Calculated properties

| formula | space group | system | method | remark | formation energy E_f [eV] |
|---|---|---|---|---|---|
| Ir2RuWO8 | Cmmm, no. 65 | neutral Ir vacancy defect (Vac_Ir), 24-atom cell, chemical potentials of the pure elements | DFT (LDA) | doubtful: it includes the strain energy of another functional's geometry | 1.39 |
| GeHf3O8 | P-4m2, no. 115 | neutral Hf vacancy defect (Vac_Hf) (site 1 of 2), 24-atom cell, chemical potentials of the pure elements | DFT-PBEsol | doubtful | 19.00 |
| Ga2In2As3Sb | Pm, no. 6 | neutral Ga-on-As antisite (Ga_As) (site 3 of 3), 32-atom cell, chemical potentials of the pure elements | DFT-r2SCAN | - | 1.80 |
| LiH2N | C2, no. 5 | neutral H vacancy defect (Vac_H) (site 1 of 2), 32-atom cell, chemical potentials of the pure elements | DFT-PBE | - | 2.40 |
| PtCu3Al8 | C222 | neutral Al-on-Cu antisite (site 2 of 3), 36-atom cell, from the pure elements | DFT-PBEsol | - | 0.77 |
| MoHfCN | P3m1, no. 156 | neutral Mo vacancy defect (Vac_Mo), 36-atom cell, chemical potentials of the pure elements | DFT-PBE | - | 3.17 |
| wurtzite AlP | - | neutral Al vacancy defect (Vac_Al), supercell of 36 atoms, under aluminum-rich conditions | DFT-PBE | doubtful: it includes the strain energy of another functional's geometry | 4.91 |
| AlGaInN3 | Cm, no. 8 | neutral N vacancy defect (Vac_N) (next to 1 Ga and 3 In), 36-atom cell, chemical potentials of the pure elements | PET-OMat-S (machine-learned potential) | - | 0.99 |
| PtIr | R-3m, no. 166 | neutral Pt vacancy defect (Vac_Pt), supercell of 32 atoms, under platinum-rich conditions | DFT (LDA) | - | 1.15 |
| Li | Im-3m, no. 229 | neutral Li self-interstitial (Li_i), 54-atom cell, chemical potentials of the pure elements | DFT (LDA) | doubtful: it includes the strain energy of another functional's geometry | 0.48 |
| Al3ScC3 | P6_3/mmc, no. 194 | neutral Al self-interstitial (Al_i), 42-atom cell, chemical potentials of the pure elements | DFT-PBEsol | doubtful | 3.40 |
| AlGaIn4Sb6 | Pm, no. 6 | neutral Sb-on-In antisite (Sb_In) (site 4 of 4), 24-atom cell, chemical potentials of the pure elements | PW91 | doubtful: it includes the strain energy of another functional's geometry | 1.39 |
| NaAuF4 | I4/mcm | neutral Na interstitial, 24-atom cell, from the pure elements | DFT-r2SCAN | doubtful: it includes the strain energy of another functional's geometry | -2.50 |
| Sn2NiCu5 | Pmm2, no. 25 | neutral Sn vacancy defect (Vac_Sn) (site 1 of 2), 32-atom cell, chemical potentials of the pure elements | r2SCAN+rVV10 | doubtful: it includes the strain energy of another functional's geometry | 2.40 |
| ordered Ge0.25Si0.75 | P3m1, no. 156 | neutral Si-on-Ge antisite (Si_Ge), supercell of 36 atoms, under germanium-rich conditions | PET-OMat-S (machine-learned potential) | - | -0.09 |
| ordered W0.75Mo0.25S2 | P-6m2, no. 187 | neutral S vacancy defect (Vac_S) (site 2 of 4), 48-atom cell, chemical potentials of the pure elements | optB88-vdW | doubtful: it includes the strain energy of another functional's geometry | 3.30 |
| FeIr3 | Pm-3m | neutral N interstitial, 32-atom cell, Fe-rich | PET-OMat-S (machine-learned potential) | - | 1.98 |
| Nb2TaC3 | I4/mmm, no. 139 | neutral C vacancy defect (Vac_C) (next to 5 Nb and 1 Ta), 30-atom cell, chemical potentials of the pure elements | SCAN | doubtful: it includes the strain energy of another functional's geometry | 0.39 |
| 1T-TiSe2 | P-3m1, no. 164 | neutral F in an interstitial position (F_i), 27-atom cell, chemical potentials of the pure elements | r2SCAN+D3(BJ) | - | -1.33 |
| AlIn5As6 | P3m1, no. 156 | neutral As vacancy defect (Vac_As) (site 3 of 6), 36-atom cell, chemical potentials of the pure elements | DFT (LDA) | doubtful | 3.42 |
| GaP | - | neutral Ga self-interstitial (Ga_i), supercell of 32 atoms, under phosphorus-rich conditions | PET-OMat-S (machine-learned potential) | - | 4.13 |
| ordered Ge0.5Si0.5O2 | Cmmm, no. 65 | neutral O vacancy defect (Vac_O) (next to 2 Ge and 1 Si), 24-atom cell, chemical potentials of the pure elements | DFT (LDA) | doubtful: it includes the strain energy of another functional's geometry | 5.01 |
| Sc3In2N5 | R-3m | neutral Sc vacancy (site 1 of 2), 30-atom cell, from the pure elements | DFT (LDA) | doubtful: it includes the strain energy of another functional's geometry | 9.56 |
| Zn5MgO6 | Cm, no. 8 | neutral Zn vacancy defect (Vac_Zn) (site 4 of 5), 24-atom cell, chemical potentials of the pure elements | BLYP | doubtful: it includes the strain energy of another functional's geometry | 5.80 |